Sr2ZnAsSb (space group Cmc2_1)
functional: PBEsol
formation energy: -0.89 eV atom⁻¹

RuCo3Al4 (space group P4/mmm)
functional: HSE06
volume: 11.7 Å³ per atom